Simulation summary

PBEsol gives Mg2Ni3In (P63/mmc) a near-Fermi-level density of states (DOS, window half-width ≈ 0.4 eV) of 0.671 states/eV per atom. SOGGA11 gives tetragonal Al6 Cu1 Ni3 Pt6 (I4mm) a near-Fermi-level density of states (DOS, window half-width ≈ 0.4 eV) of 0.465 states/eV per atom. PBEsol gives Zn substituting for Al in Al2C (P63/mmc) (1 in 36) a near-Fermi-level density of states (DOS, window half-width ≈ 0.4 eV) of 0.086 states/eV per atom. PBEsol gives trigonal Co8 In1 Zr3 (P3m1) a near-Fermi-level density of states (DOS, window half-width ≈ 0.4 eV) of 1.264 states/eV per atom, a spin polarization near the Fermi level of -23.58 %, a G_Hill of 77.39 GPa, an E_Hill of 204.2 GPa, an elastic constant C11 of 307.7 GPa and an elastic constant C12 of 148.2 GPa.